Calculated properties

CuLaS2 [P21/c, #14]; r2SCAN+rVV10; calculated E_gap 1.52 eV
CaCeBi2O6 [P-1]; r2SCAN; ρ 7.18 g/cc; atomization energy per atom 5.13 eV per atom